formula	space group	case	functional	remark	result
gaseous NiCl2(C2H4)	-	name: dichloro(ethylene)nickel	G0W0@ωB97X-D3(BJ)//ωB97X-D3(BJ)	not checked against measurements	binding energy of occupied level 7 counted down from the HOMO, degenerate levels counted once 11.6 eV; binding energy of occupied level 8 counted down from the HOMO, degenerate levels counted once 11.7 eV; binding energy of occupied level 9 counted down from the HOMO, degenerate levels counted once 11.9 eV; binding energy of occupied level 10 counted down from the HOMO, degenerate levels counted once 11.9 eV; binding energy of occupied level 11 counted down from the HOMO, degenerate levels counted once 12.0 eV; binding energy of occupied level 12 counted down from the HOMO, degenerate levels counted once 12.1 eV
bare GaAs(110)	-	etch step *GaCl + HCl(g) → *GaCl-Cl + H (on 1 As), where Cl is shared with Ga (HCl splitting its H-Cl bond; once the site has reacted with 1 HCl), 1.35 nm² cell	r2SCAN+rVV10	its k-points omit Γ, so the gap may be too wide; the molecule first splits at other atoms; the saddle covers only a later part of the step	calculated energy gap Eg of the thin slab with its surface states at the transition state 1.65 eV
amorphous oxide of Ga and Zn in the atomic ratio 1:5	-	metal with a share of the trapped electrons at interstitial H (charge -1; with two electrons trapped on metals)	LAK on r2SCAN geometries	such values missed their lab check; a learned potential made the glass; some sites may ionize in a larger cell; most sites include a lasting rearrangement of the glass; most sites are probably less stable than at charge +1	average absolute value of e²qQ/h (C_Q) for ⁷¹Ga at 11 such sites occupied by gallium 23.3 MHz; smallest absolute ⁷¹Ga NQCC (C_Q) across 11 sites where that atom is Ga 8.6 MHz; max abs(C_Q) of ⁷¹Ga for 11 sites with Ga as that atom 30.0 MHz; 1σ site-to-site scatter of the unsigned ⁷¹Ga quadrupole coupling C_Q (e²qQ/h) for 11 sites where the atom in question is Ga 5.8 MHz
Hf substituting for one Si atom 2.7 Å below the Si-terminated (101̄1) surface of MoSi₂ in its hexagonal form	-	-	rev-vdW-DF2	this method missed its lab check on pure metals	substitution energy E_sub (Hf on the Si site, elemental solid reference states) 0.91 eV; segregation energy relative to the equivalent site 4.5 Å below the surface (negative if this site is favored) -0.42 eV
the gas-phase abstraction Rh(EtCp)(CO)2 + CH3 → Rh(cyclo[C(CHCH3)CHCHCHCH])(CO)2 + CH4	-	-	transition-state theory with Eckart tunneling on r2SCAN-D4//ωB97X-D3(BJ)	not checked against measurements	log₁₀[k∞(100 °C)/(cm³ molec⁻¹ s⁻¹)] -15.6; log₁₀[k∞(200 °C)/(cm³ molec⁻¹ s⁻¹)] -15.1; log₁₀[k∞(300 °C)/(cm³ molec⁻¹ s⁻¹)] -14.8; log₁₀[k∞(400 °C)/(cm³ molec⁻¹ s⁻¹)] -14.5
w-AlN	-	complex of a Ge-on-Al substitution and a Mg-on-Al substitution (GeAl–MgAl), charge +1, spin 1/2, about Cs symmetry, nucleus: N with 4 Al at 1.88 to 1.90 Å, 2.9 Å from the atom with the most spin	HSE	-	isotropic ¹⁴N hfcc 2.46 MHz; dipolar hyperfine coupling T of ¹⁴N (A∥ = A_iso + 2T) 3.38 MHz; CQ(¹⁴N) 0.40 MHz; asymmetry of the EFG tensor 0.08; Voronoi spin population of the atom 0.060 electrons; s-orbital spin population in the atom's PAW sphere 0.002 electrons
TaN	No. 189	Ir diffusing by the vacancy mechanism, on Ta's site, paired with a vacancy of Ta	PBEsol on r2SCAN geometries	not checked against measurements; may not be converged with the cell's size	solute–vacancy binding energy (positive = attractive) 0.05 eV
wurtzite GaN	-	complex of an As-on-N substitution and a Mn-on-Ga substitution (AsN–MnGa), charge -1, spin 5/2, about C3v symmetry, nucleus: As with 3 Ga at 2.25 Å and 1 Mn at 2.35 Å, part of the defect, 2.35 Å from the atom with the most spin	r2SCAN on HSE06 geometries	the isotropic part lacks core polarization; in a test radical the isotropic part was over 25% off the all-electron value	⁷⁵As isotropic hyperfine coupling constant a_iso 45.0 MHz; axial component T of the As-75 hyperfine tensor (A∥ = a_iso + 2T) 1.33 MHz